Q: What does DFT (PBEsol) give for BaSr2Mg (Fm-3m) (remark: without LO-TO splitting)?
A: The top zone-centre optical mode is 120 cm^-1.

Q: What does PET-MAD-S 1.6 (machine-learned potential) give for hexagonal TiHfCAs (P6$_{3}$mc, no. 186)?
A: The ΔH$_{f}$ is -1.13 eV/atom.

Task: estimate the TM result for RuPt (Pm-3m).
Answer: calculated bandgap energy 0.00 eV

Q: What does r2SCAN meta-GGA give for monoclinic Ca$_{2}$Zn$_{2}$SeS$_{3}$ (C2, no. 5)?
A: The average distance from the Ca site to its 4 nearest neighbors is 2.790 Å.